Computed values

The reaction O-AlMe(OiPr)* + H2O → O-Al(OH)(OiPr)* + CH4 (co-reactant's ligand exchange; following O-H* + AlMe2(OiPr) → O-AlMe(OiPr)* + CH4; the grafted Al is bonded to two O and one OH of the surface) on hydroxylated monoclinic HfO2(001), with 7.6 bridging OH per nm² (1.06 nm² cell) was studied in r2SCAN+rVV10, where its zero-point correction to the activation barrier (from the adsorbed state) equals -0.13 eV, its zero-point correction to the transition-state energy (relative to the separated reactants) equals 0.00 eV, its zero-point correction to the adsorption energy before reaction equals 0.13 eV and its zero-point correction to the reaction energy (from the separated reactants to the separated products) equals 0.04 eV.
The C-H pair (interstitial C and interstitial H) in Ru (space group P63/mmc) (supercell size: 96 sites) was studied in RPBE on rescaled r2SCAN geometries (remark: not checked against measurements), where its binding energy (of the most stable configuration found, positive if they attract) equals 0.015 eV.
the reaction Co(acac)* → Co(CH3C(O)CC(CH3)O)* + H* on Co/Si-terminated CoSi2(110) (acac: acetylacetonate) was studied in r2SCAN+rVV10//rev-vdW-DF2 (remark: the same calculation in rev-vdW-DF2 missed its lab check; the surface itself rearranges; DFT didn't follow the whole path), where its activation barrier from the adsorbed reactant equals 0.73 eV.
the reaction Ti(CH3)2Cp2* → Ti(cyclo[CCHCHCHCH])(CH3)2(Cp)* + H* on Si/Ti-terminated Ti5Si3(0001) was studied in harmonic transition-state theory on rev-vdW-DF2 (remark: this method missed its lab check on barriers; the program warned about an electronic state; the barrier may be too low, as DFT didn't follow the whole path), where its log10 of the forward rate constant in s⁻¹ (200 °C) equals 8.7, its log10 of the forward rate constant in s⁻¹ (300 °C) equals 9.4, its log10 of the forward rate constant in s⁻¹ (400 °C) equals 9.9 and its log10 of the reaction probability per collision from the gas (300 °C) equals 0.0.
Within PBEsol on HSE06 geometries, an O vacancy (charge +2; 0.1 Å into the amorphous SiO2 from the SiO2/HfO2 interface nearest the channel's upper face; nearest its centre are O at 1.7 Å, O at 2.3 Å and Hf at 2.3 Å) in a stack of film of HfO2 on SiO2-covered Si(001) (remark: atoms' shifts narrowly missed their lab check; one small model of the interface; includes a wider rearrangement of the stack) is found to have an initial-state Si 2p binding-energy shift caused by the defect (one atom 2.9 Å from the defect's centre) of 0.68 eV, an initial-state O 1s binding-energy shift caused by the defect (mean over 2 atoms 3.0 Å from the defect's centre) of 0.47 eV, an initial-state O 1s binding-energy shift caused by the defect (one atom 3.3 Å from the defect's centre) of 0.03 eV, an initial-state O 1s binding-energy shift caused by the defect (one atom 3.4 Å from the defect's centre) of 0.17 eV, an initial-state Hf 4f binding-energy shift caused by the defect (one atom 3.7 Å from the defect's centre, the lower in value of 2 sorts there) of 0.67 eV and an initial-state Hf 4f binding-energy shift caused by the defect (one atom 3.7 Å from the defect's centre, the higher in value of 2 sorts there) of 0.76 eV.
Within DFT-HSE06, W on Ga's site in zinc-blende GaAs (space group F-43m) (charge +1, spin 1, about Td symmetry, nucleus: As with 4 Ga at 2.45 to 2.46 Å, 6.18 Å from the atom with the most spin, mean of 12 alike) is found to have a quadrupole coupling eQVzz/h of ⁷⁵As of 12.4 MHz, a field-gradient asymmetry η of 0.01 and a net spin on the atom (in its Voronoi cell) of 0.002 electrons.
Within DFT-HSE06, Cl on O's site next to a vacancy of O in monoclinic ZrO2 (space group P21/c) (charge +2, spin 1/2, on the O site with 3 Zr at a mean 2.09 Å and the O site with 3 Zr at a mean 2.09 Å, about C1 symmetry, nucleus: Cl with 4 Zr at 2.43 to 3.01 Å and 4 O at 2.70 to 2.77 Å, part of the defect, 3.88 Å from the atom with the most spin) (remark: the isotropic part lacks core polarization; in a test radical the isotropic part was over 25% off the all-electron value) is found to have a principal ³⁵Cl hyperfine value (smallest in size) of 33.2 MHz, a principal ³⁵Cl hyperfine value (middle in size) of 33.6 MHz and a principal ³⁵Cl hyperfine value (largest in size) of 44.4 MHz.
Within r2SCAN+rVV10, the band of the bend of OH bonded to Si (mixed with the Si-O stretch of OH bonded to Si; the 3rd highest in wavenumber of 3 such; one mode per cell) at the reacting site after the step O-H* + SiMe3(NC4H8) → O-SiMe2(NC4H8)* + CH4 on amorphous SiO2 slab bearing 4.1 OH per square nanometer of surface (supercell cross-section 1.5 nm²) (remark: not checked against measurements; one small patch, and a learned potential made the glass; the product may have lower forms) is found to have an infrared intensity (per cell, field normal to the surface) of 2.3 km/mol.
Within r2SCAN+rVV10, AlN(0001) with every outermost Al singly capped (OH:H2O = 3:1), after adsorptive uptake of 2.0 HF nm⁻² (1.00 nm^2 surface supercell) (remark: a rebuilt layer, which a real surface needn't reach; the polar slab has an unscreened field; the starting surface has a lower form) is found to have a mean Bader charge (added F bonded to 1 Al) of -0.89 e and a mean F-Al bond length (added F bonded to 1 Al) of 1.677 Å.
Within transition-state theory with Eckart tunneling on r2SCAN-D4//ωB97X-D3(BJ), the gas-phase protolysis Ti(OH)2F2 + H2O → Ti(OH)3F + HF (remark: the same calculation in ωB97M-V missed its lab check on rates) is found to have a log10 of the rate constant in cm³ molecule⁻¹ s⁻¹ (100 °C, high-pressure limit) of -17.9, a log10 of the rate constant in cm³ molecule⁻¹ s⁻¹ (200 °C, high-pressure limit) of -17.2, a log10 of the rate constant in cm³ molecule⁻¹ s⁻¹ (300 °C, high-pressure limit) of -16.6 and a log10 of the rate constant in cm³ molecule⁻¹ s⁻¹ (400 °C, high-pressure limit) of -16.3.
Within DFT-r2SCAN, GaP (F-43m) with Ge on 6.25% of the Ga sites (1.5×10²¹ cm⁻³) (periodic array of neutral dopants, at the undoped r2SCAN lattice, no spin-orbit coupling) (remark: the same calculation in HSE06 missed its lab check) is found to have a calculated change in the band gap (undoped host with as many electrons in jellium) of -0.019 eV.
Within DFT-HSE06, Ga on Sn's site next to In on Sn's site in rutile SnO2 (space group P42/mnm) (charge -1, spin 1/2, about Cs symmetry, nucleus: Sn with 6 O at 2.02 to 2.10 Å, 3.77 Å from the atom with the most spin) (remark: the isotropic part lacks core polarization) is found to have an isotropic ¹¹⁹Sn hyperfine coupling a of 11.5 MHz and an axial ¹¹⁹Sn hyperfine coupling b (A∥ = a + 2b) of -0.42 MHz.
Within G0W0@ωB97X-D3(BJ)//ωB97X-D3(BJ), gaseous IrO2 (name: iridium dioxide) (remark: not checked against measurements) is found to have a binding energy of occupied level 7 (counted from the highest, with levels of like energy grouped) of 16.4 eV, a binding energy of occupied level 8 (counted from the highest, with levels of like energy grouped) of 16.7 eV, a binding energy of occupied level 9 (counted from the highest, with levels of like energy grouped) of 28.6 eV and a binding energy of occupied level 10 (counted from the highest, with levels of like energy grouped) of 31.0 eV.
Within DFT-r2SCAN, a near-interface Ga vacancy, HfO2 on (110) GaAs (3.3 Å into the GaAs from interface 2, the lower (110) face of GaAs against HfO2, at a site bonded to 4 As, Fermi level at the VBM of GaAs, against α-Ga) (remark: one site in one model; the defect moves or rebonds away from this site; not checked against measurements) is found to have a formation energy (charge +1) of 3.09 eV.
an unsupported (001) nanosheet comprising 8 cationic layers of t-Hf0.5Zr0.5O2 (P42/nmc) (indexing cell: 3.6 × 3.6 × 5.2 Å, cation order: alternating Hf/Zr planes, H2O coverage: 2 per 26 Å² cell on each face) was studied in r2SCAN+rVV10 (remark: not checked against measurements; it may have no barrier to the lower form; sensitive to the arrangement of H; only metastable), where its mean cation Bader charge in cation layer 7 (counted from the face with the higher vacuum level) equals 2.68 e and its mean cation Bader charge in cation layer 8 (counted from the face with the higher vacuum level) equals 2.67 e.
Within transition-state theory on HSE06-D3(BJ)//r2SCAN+rVV10 with a CCSD(T) cluster correction, the etch step (*O)2(*SiCl)SiCl + Cl(g) → (*O)2SiCl2 + *SiCl• (Cl• breaking the Si-Si dimer bond; O inserted in two of its back bonds) on mono-Cl-terminated Si(100)-(2×1) (one Cl bonded to each dimer atom) (1.18 nm^2 surface supercell) (remark: this method missed its lab check on barriers; a lower path may exist; its electronic state is in doubt; semilocal DFT tends to lower or remove radicals' barriers) is found to have a log10 of the rate constant of crossing the barrier in s⁻¹ (from the adsorbed state, 25 °C) of -0.5 and a log10 of the rate constant of crossing the barrier in s⁻¹ (from the adsorbed state, 250 °C) of 5.1.